DFT results

| compound | symmetry | case | theory | remark | highest Γ-point phonon frequency [1/cm] |
|---|---|---|---|---|---|
| CrSbF₆ | R3̄ | - | HSE | doubtful: it relaxed to a cell whose proportions differ from the given one's by over 8%; without LO-TO splitting | 596 |
| Rb2Li2ThO4 | C2/m | - | GGA-PBEsol | without LO-TO splitting | 559 |
| Ba₂CoAl | R3m | - | PET-OMat-S (machine-learned potential) | without LO-TO splitting | 264 |
| chalcopyrite CuAlSe₂ | - | uniaxial strain ∥ [110]: +2.25% | r²SCAN | without LO-TO splitting | 360 |
| CuInAl₃GaO₈ | R3m | (0001)-plane biaxial strain: -0.5% | r²SCAN | without LO-TO splitting | 788 |
| stannite Cu₂MnSnSe₄ | I4̄2m | (001)-plane biaxial strain: +2% | r²SCAN | without LO-TO splitting | 219 |
| HfTiPd2Cu2Al2 | P-4m2 | - | PET-MAD-S 1.6 (machine-learned potential) | without LO-TO splitting | 307 |
| Cs₂LiOCl | P4/mmm | - | PET-MAD-S 1.6 (machine-learned potential) | without LO-TO splitting | 617 |
| MnFe₂Ni | I4/mmm | +2% biaxial (001) strain at constant perpendicular cell length | MEAM (force field) | without LO-TO splitting | 223 |
| BaZnGe | P6₃/mmc | (0001)-plane biaxial strain: +2.4% | HSE | without LO-TO splitting | 172 |
| Co2MoSi3 | P-4m2 | - | HSE | without LO-TO splitting | 424 |
| HfNb₃C₄ | Cmmm | - | GGA-PBEsol | without LO-TO splitting | 695 |